Q: What does DFT-PBEsol give for a neutral iridium vacancy defect in AgIrSi₂ (space group Pmn2₁, #31) (cell size N_atoms = 32)?
A: The mean radial displacement of the defect's first coordination shell (positive outward) is -0.046 Å and the greatest distance moved by any host atom is 0.320 Å.

Task: estimate the DFT-PBEsol result for a neutral zinc vacancy defect (site 2 of 3) in Zn₃Mg₂S₅ (space group Cm, #8) (cell size N_atoms = 30).
Answer: mean radial displacement of the defect's first coordination shell (positive outward) -0.022 Å and greatest distance moved by any host atom 0.082 Å

Q: What does DFT-r2SCAN give for neutral hafnium on the titanium site in TiZr₂Hf₂N₅ (space group R3m, #160) (cell size N_atoms = 40)?
A: The mean radial displacement of the defect's first coordination shell (positive outward) is 0.026 Å and the greatest distance moved by any host atom is 0.045 Å.

Task: estimate the DFT-PBEsol result for a neutral Sn-on-Si antisite in Sn2GeSiO8 (space group P2/m) (48-atom cell).
Answer: mean radial displacement of the defect's first coordination shell (positive outward) 0.201 Å and greatest distance moved by any host atom 0.214 Å

Q: What does DFT-PBEsol give for a neutral arsenic vacancy defect (site 3 of 4) in Ge₃As₄ (space group P31c, #159) (cell size N_atoms = 28)?
A: The mean radial displacement of the defect's first coordination shell (positive outward) is -0.222 Å and the greatest distance moved by any host atom is 0.599 Å.

Q: What does DFT-PBEsol give for a neutral germanium vacancy defect (8-fold site) in C49 HfGe₂ (cell size N_atoms = 30)?
A: The mean radial displacement of the defect's first coordination shell (positive outward) is -0.065 Å and the greatest distance moved by any host atom is 0.194 Å.

Task: estimate the DFT-r2SCAN result for a neutral Sr vacancy in rock-salt SrO (space group Fm-3m) (32-atom cell).
Answer: mean radial displacement of the defect's first coordination shell (positive outward) 0.194 Å and greatest distance moved by any host atom 0.194 Å

Task: estimate the DFT-PBEsol result for a neutral oxygen vacancy defect (next to 2 Zr) in TiZrPb₂O₆ (space group Amm2, #38) (cell size N_atoms = 30).
Answer: mean radial displacement of the defect's first coordination shell (positive outward) 0.037 Å and greatest distance moved by any host atom 0.154 Å

Q: What does DFT-PBEsol give for a neutral Te-on-Ag antisite in AgAlTe2 (space group R-3m) (28-atom cell)?
A: The mean radial displacement of the defect's first coordination shell (positive outward) is 0.089 Å and the greatest distance moved by any host atom is 0.113 Å.

Q: What does DFT (LDA) give for neutral niobium on the gallium site in Ga₃Nb₂Hf₃ (space group P6₃/mcm, #193) (cell size N_atoms = 32)?
A: The mean radial displacement of the defect's first coordination shell (positive outward) is 0.005 Å and the greatest distance moved by any host atom is 0.288 Å.

Q: What does DFT-r2SCAN give for a neutral phosphorus vacancy defect in CuPt-ordered Ga₂PAs (cell size N_atoms = 28)?
A: The mean radial displacement of the defect's first coordination shell (positive outward) is -0.175 Å and the greatest distance moved by any host atom is 0.633 Å.

Q: What does DFT-PBE give for a neutral W-on-Ta antisite in TaW2 (space group Fmmm) (under -1.2% of biaxial strain in the (001) plane ({110} on the underlying cubic axes), 36-atom cell)?
A: The mean radial displacement of the defect's first coordination shell (positive outward) is -0.011 Å and the greatest distance moved by any host atom is 0.022 Å.